Formula  Symmetry  Case  Theory  Remark  m_e* [m₀]
ScGaAl2N4  Pm  -  DFT-LDA  -  0.34
arsenopyrite FeAsS  -  biaxially strained by -2.25% in the (001) plane  DFT (PBEsol)  -  2.13
3R-WS2  R3m  -3.6% biaxial strain in the (0001) plane  GFN1-xTB (tight binding)  -  0.60
MgHgZn2Te4  P-4m2  -2.25% axial strain along [100] at fixed cross-section  DFT (PBE)  -  0.07
SnSi3O8  C2  -  DFT (PBE)  -  0.79
ZnSc2SiO6  I4/m  at 8 GPa  DFT-LDA  -  1.26
W2Mo2Se3Te5  P3m1  under uniaxial strain of -1% in the [0001] direction  DFT-LDA  doubtful  0.46
Mg2ZnO3  P3m1  +1.6% equibiaxial strain in (0001), other strain components zero  DFT-LDA  -  0.32
LaScO3  P3m1  -  r²SCAN+rVV10  -  0.99
WMoS2Se2  P-6m2  under uniaxial strain of -0.75% in the [1-100] direction  GFN1-xTB (tight binding)  doubtful  0.60
rutile-type MgF2  -  -  PW91  -  0.53
HfSnS2Se2  C2  -  PW91  -  0.61